Calculated properties

gaseous SbMe2(SMe)⁻ (doublet, anion of: (methanethiolato)dimethylantimony) was studied in ωB97X-D3(BJ), where its center-to-ligand Sb-C separation equals 2.163 Å, its distance between the antimony and sulfur atoms equals 2.850 Å, its ∠C–Sb–C equals 93 °, its smallest C–Sb–S bond angle equals 81 ° and its θ_max(C–Sb–S) equals 90 °.
gaseous SbMe2Cl was studied in PBE0-D3(BJ), where its r(Sb-C) between the central atom and the ligand equals 2.145 Å, its r(Sb-Cl) between the central atom and the ligand equals 2.370 Å, its intrinsic atomic orbital (IAO) charge of the central Sb atom equals 0.88 e and its q_Bader(Sb), central atom equals 1.26 e.
gaseous SbMe2 was studied in PBE0-D3(BJ), where its r(Sb-C) between the central atom and the ligand equals 2.160 Å, its intrinsic atomic orbital (IAO) charge of the central Sb atom equals 0.46 e and its q_Bader(Sb), central atom equals 0.70 e.
gaseous Sb(CF3)3 was studied in PBE0-D3(BJ), where its r(Sb-C) between the central atom and the ligand equals 2.224 Å, its intrinsic atomic orbital (IAO) charge of the central Sb atom equals 0.65 e and its q_Bader(Sb), central atom equals 1.18 e.
gaseous Sb(CF3)Cl2 (name: dichloro(trifluoromethyl)antimony) was studied in ωB97X-D3(BJ), where its distance between the antimony and carbon atoms equals 2.207 Å, its center-to-ligand Sb-Cl separation equals 2.316 Å, its C–Sb–Cl angle equals 93 ° and its ∠Cl–Sb–Cl equals 98 °.